DFT results

[r²SCAN] ZrRe2 (#227): logarithmic mean energy of the phonons that couple in r2SCAN = 12.8 meV, London penetration depth without defects in r2SCAN = 58 nm, coherence length without defects in r2SCAN = 11 nm, spread of the superconducting gap over the Fermi surface in r2SCAN = 26 %, product of λ and the phonons' mean square energy in r2SCAN = 329 meV²